Compound	Symmetry	Theory	Volume [Å³ per atom]
Ti2Nb2Si3	R-3m	MACE-MPA-0 (machine-learned potential)	16.8